Computed values

RuRh8 (I4/mmm, no. 139) was studied in hybrid DFT (HSE06), where its electronic density of states near the Fermi level (within about 0.2 eV) equals 0.772 states/eV per atom. Within HSEsol, a slab cut parallel to the (001) plane of ZrMnGe (thickness t ≈ 14 Å (ordered-cell indices), Ta substitution at the outermost Zr sites) is found to have a net magnetization of 0.8 μ_B/atom. CsSrCaO6I (R3, no. 146) was studied in DFT (PBEsol), where its average ε_∞ equals 3.381, its static refractive index n(0) averaged over directions equals 1.839 and its linear birefringence (e-ray index minus o-ray index) equals -0.036. Within DFT (r2SCAN), Sn5SSe4 (100) (C2/m, no. 12) (film 6.0 angstroms in thickness) is found to have a calculated band gap E_g of 0.8 eV. Within HSE03, Nb5Mo4 (110) (I4/mmm, no. 139) (film 13.6 angstroms in thickness) is found to have an electron work function of 4.6 eV. Within DFT (PBEsol), P substituting for N (site 2 of 5) in Zr5Ti3N8 (P4/mmm, no. 123) (dopant: P, 6.25%) is found to have an electronic density of states near the Fermi level (within about 0.4 eV) of 0.390 states/eV per atom. Within HSE06+BSE, Al2PAs (110) (I-42d, no. 122) (film 3.9 angstroms in thickness) is found to have a binding energy E_bind of the lowest momentum-direct exciton of 0.993 eV and an excitation energy of the lowest-lying bright excitonic state of 2.229 eV. Br substituting for I in a sheet of CaTlTeI (1 in every 9 substituted) was studied in DFT (PBEsol) (remark: doubtful), where its E_vac − E_CBM equals 3.5 eV. Cd3S2Te (P3m1, no. 156) was studied in DFT (LDA), where its calculated energy separation between the highest filled and lowest empty states equals 0.000 eV. Within hybrid DFT (HSE06), Si substituting for P in CsNaCuP (P21/m) (1 in 8) is found to have a calculated energy separation between the highest filled and lowest empty states of 0.751 eV, a total spin moment m_s of the cell of 1 Bohr magnetons and a maximum local spin moment of 0.192 Bohr magnetons. A slab cut parallel to the (001) plane of AuCuIn (with a thickness of about 14 Å, orientation given in the ordered crystal's own axes) was studied in DFT (r2SCAN), where its electron work function equals 4.3 eV. Within HISS+SOC, a neutral Ta-on-W antisite (site 1 of 2) in TaW4N5 (Cm, no. 8) (simulation box of 30 atoms) is found to have an electronic density of states near the Fermi level (within about 0.4 eV) of 0.366 states/eV per atom. Within hybrid DFT (HSE06), HfNi8 (110) (I4/mmm, no. 139) (film 10.7 angstroms in thickness) (remark: doubtful) is found to have an electron work function of 4.2 eV. Hg5Se2Te3 (100) (I-4m2, no. 119) (film 6.8 angstroms in thickness) was studied in hybrid DFT (HSE06), where its E_vac − E_CBM equals 4.3 eV. Within DFT (PBEsol), Ti3Cu2Al4 (110) (C2/m, no. 12) (film 11.2 angstroms in thickness) is found to have an electron work function of 4.0 eV. Within r2SCAN+rVV10, Pd13Cu3 (Amm2, no. 38) is found to have an electronic density of states near the Fermi level (within about 0.4 eV) of 1.388 states/eV per atom. TiCo (Cmcm, no. 63) was studied in mBEEF, where its electronic density of states near the Fermi level (within about 0.4 eV) equals 0.622 states/eV per atom. Within BEEF-vdW, MgZn2O3 (010) (Cc, no. 9) (film 9.6 angstroms in thickness) is found to have an E_vac − E_CBM of 4.0 eV. MgPd5Al4 (P4/mmm, no. 123) was studied in hybrid DFT (HSE06), where its electronic density of states near the Fermi level (within about 0.2 eV) equals 0.295 states/eV per atom. Within DFT (r2SCAN), Cd8ZrTi3O16 (P2) is found to have a D_calc of 6.129 g/cc, an average nearest-neighbour interatomic distance of 2.051 angstrom, a cell length a of 6.518 angstrom, a cell length b of 6.519 angstrom, a unit cell dimension c of 8.864 angstrom and a conventional unit cell angle β of 90.58 deg. Co substituting for Si in ZrNi2Si2 (I4/mmm, no. 139) (1 in every 10 substituted) was studied in r2SCAN+rVV10, where its energy of substitution equals 2.4 eV. Within PET-MAD-S 1.6 (machine-learned potential), the neutral Si vacancy (site 3 of 4) in Ge5Si7 (P-4m2, no. 115) (48-atom host supercell, Ge-rich regime) is found to have a defect formation energy of 3.4 eV. A neutral Cd-on-Zn antisite (site 1 of 2) in CdZn2Te3 (C2221, no. 20) (simulation box of 24 atoms) was studied in DFT (LDA), where its calculated maximum gap around the Fermi energy equals 0.789 eV and its calculated energy separation between the highest filled and lowest empty states equals 0.789 eV. A (110) film of MnFe2PdNi2 (about 7 Å thick, with Co for the outermost Mn) was studied in hybrid DFT (HSE06), where its calculated band gap E_g equals 0.0 eV.